compound & system & theory & remark & result \\
\hline
a-HfO₂ with a surface OH coverage of 6.7 per nm² & reaction O-H* + HfCpCl3 → O-HfCl3* + CpH (HfCpCl3 = trichloro(cyclopentadienyl)hafnium) at a full inhibitor layer of aniline (bound by aniline + OH* → C6H6N* + H2O; 4.2 per nm²), less one molecule per cell,, 1.19 nm² slab cell, gas phase at 10 Pa & transition-state theory on rev-vdW-DF2//r2SCAN+rVV10 & not checked against measurements; one patch of a glass that a learned potential made; with estimated vibrations & log10 of the first-order rate constant for reaction of the adsorbed species, in s⁻¹, at 250 °C -1.5 \\
wz-CoO(0001) with 5.7 bridging OH nm⁻², as a model of the native oxide on cobalt & reaction O-H* + RuCpEt(CO)2 → O-RuEt(CO)2* + CpH (RuCpEt(CO)2 = dicarbonyl(cyclopentadienyl)(ethyl)ruthenium), 1.40 nm² supercell & HSE06-D3(BJ)//r2SCAN+rVV10 & r2SCAN+rVV10 missed its lab check on barriers & activation barrier relative to the adsorbed state 1.79 eV; saddle-point energy relative to the isolated reactants 0.96 eV \\
clean (100) surface of TiN & reaction Ru(acac)2(CO)2 → C12H13O6Ru* + H* (by C-H scission, with the H going to the surface's N; Ru(acac)2(CO)2 = bis(acetylacetonato)dicarbonylruthenium), 1.78 nm² supercell & rev-vdW-DF2//r2SCAN+rVV10 & r2SCAN+rVV10 missed its lab check on barriers; the adsorbed molecule has a nearly broken bond & activation barrier relative to the adsorbed state 1.43 eV \\
amorphous Si3N4 with 4.3 NH2 and 4.3 NH per nm² & reaction [C6H5O]* + Ru(EtCp)2 → EtCp* + [C6H5O]Ru(EtCp) (Ru(EtCp)2 = bis(ethylcyclopentadienyl)ruthenium) at a full inhibitor layer of phenol (bound by phenol → C6H5O* + H*; 1.7 per nm²), 1.16 nm² cell, gas at 10 Pa & transition-state theory on HSE06-D3(BJ)//r2SCAN+rVV10 & not checked against measurements; from a constrained structure, not a true saddle; its edge-sharing tetrahedra may be unusually reactive; one patch of a glass that a learned potential made; the final products' energy is unknown; the slab has a lower form; with estimated vibrations & log10 of the site-normalized net reaction rate in s⁻¹ at 150 °C, with competing channels neglected -58.2; log10 of the site-normalized net reaction rate in s⁻¹ at 250 °C, with competing channels neglected -47.4; log10 of the site-normalized net reaction rate in s⁻¹ at 350 °C, with competing channels neglected -40.0 \\
bare Cu(111) & reaction Ru(acac)2(CO)2 → Ru(acac)(CO)2* + acac* (Ru(acac)2(CO)2 = bis(acetylacetonato)dicarbonylruthenium), 1.48 nm² cell, gas at 10 Pa & transition-state theory on r2SCAN+rVV10 & this method missed its lab check on sticking probabilities; a higher saddle may lie on the way & lg(k_rev/s⁻¹), T = 250 °C 8.3 \\
pristine W(110) & reaction C11H26NSi* + H2O → C11H27NOSi + H* at a full inhibitor layer of (dimethylamino)dimethyl(octyl)silane (bound by SiMe2(nOct)(NMe2) → SiC11H26N* + CH3*; 1.3 per nm²), 1.48 nm² slab cell, gas phase at 10 Pa & transition-state theory on optB88-vdW//r2SCAN+rVV10 & r2SCAN+rVV10 missed its lab check on layers' densities and losses; crowded by its periodic images; the reference surface relaxed to a lower form & lg(k_rev/s⁻¹), T = 250 °C -7.8; log10 γ (γ = reaction probability per collision) at 250 °C -14.0 \\
amorphous MoO₃ with 4.1 × 10¹⁴ OH/cm² (model of Mo native oxide) & reaction O-H* + Mo(PhEt)2 → O-Mo(PhEt)(PhEt·H)* (Mo(PhEt)2 = bis(ethylbenzene)molybdenum), 1.46 nm² supercell & r2SCAN+rVV10 & one patch of a glass that a learned potential made; other bonds change too & Bader atomic charge of the H atom taking part in the reaction, at the transition state 0.37 e; Bader atomic charge of the Mo atom taking part in the reaction, at the transition state 1.61 e; Bader atomic charge of the C atom taking part in the reaction, at the transition state -0.26 e \\
Si(100)-(2×1), with one NH2 and one H on each dimer, and every NH2 on the same side of the row & reaction Ru(tmm)(CO)3 → Ru(tmm)(CO)2* + CO (Ru(tmm)(CO)3 = tricarbonyl(trimethylenemethane)ruthenium), 1.18 nm² cell & r2SCAN+rVV10 & not checked against measurements & reaction energy to the adsorbed products, relative to the separated reactants 0.44 eV; overall energy change of reaction from isolated reactants to isolated products 0.63 eV; energy of desorption of the volatile product 0.19 eV \\
hydroxylated wurtzite ZnO(0001), with 5.6 bridging OH per nm² & reaction O-H* + MoF6 → O-MoF5* + HF (with that O pulled off the surface in the product's settled form), 1.08 nm² cell & r2SCAN+rVV10 & not checked against measurements; the polar slab has an unscreened field & reaction energy to the adsorbed products, relative to the separated reactants -2.62 eV; overall energy change of reaction from isolated reactants to isolated products -2.01 eV; overall energy change from isolated reactants to isolated products (with annealing of the surface) -2.25 eV; energy of desorption of the volatile product 0.61 eV \\
pristine Mo(110) & reaction MoCl5 → MoCl4* + Cl* at a full inhibitor layer of (dimethylamino)dimethyl(3,3,3-trifluoropropyl)silane (bound by SiMe2(C2H4CF3)(NMe2) → SiC7H15NF3* + ½ H2; 2.0 per nm²), 1.54 nm² slab cell, gas phase at 10 Pa & transition-state theory on r2SCAN+rVV10 & not checked against measurements; from a constrained structure, not a true saddle; other bonds change too; the adsorbed precursor is ionized, so this holds only at about one per cell; the top may be a constrained point on the way into the layer; with estimated vibrations & log10 of the site-normalized net reaction rate in s⁻¹ at 250 °C, with competing channels neglected 2.9; log10 of the site-normalized net reaction rate in s⁻¹ at 400 °C, with competing channels neglected 4.0; log10 of the site-normalized net reaction rate in s⁻¹ at 550 °C, with competing channels neglected 4.0 \\
amorphous SiO2 with 4.1 OH per nm² & tetrakis(dimethylamido)hafnium adsorbed on a full inhibitor layer of octylphosphonic acid (bound by OctPO3H2 + OH* → PC8H18O3* + H2O; 4.1 per nm²), less one molecule per cell,, 1.45 nm² cell & transition-state theory on rev-vdW-DF2//r2SCAN+rVV10 & not checked against measurements; one patch of a glass that a learned potential made; the reference layer relaxed to a lower form; the slab has a lower form; with estimated vibrations & log10[k_des,mol (s⁻¹)] at 150 °C 11.9 \\
a-Al₂O₃ with a surface OH coverage of 7.2 per nm² & reaction Mo(CO)6 → Mo(CO)5* + CO at a full inhibitor layer of octylphosphonic acid (bound by OctPO3H2 → OctPO3H2*; 4.5 per nm²), less one molecule per cell,, 1.11 nm² supercell & r2SCAN+rVV10 & an unconfirmed saddle; one patch of a glass that a learned potential made; the reference layer relaxed to a lower form; the slab has a lower form & Bader atomic charge of the O atom taking part in the reaction, at the transition state -1.45 e; Bader atomic charge of the Mo atom taking part in the reaction, at the transition state 1.42 e; Bader atomic charge of the C atom taking part in the reaction, at the transition state 1.12 e \\